{"compound": "LiBeSb", "space_group": "No. 216", "system": "element: Sb", "method": "PBEsol, harmonic", "one-dimensional root mean square displacement of antimony atoms at 298 K (PBEsol) [Å]": 0.076}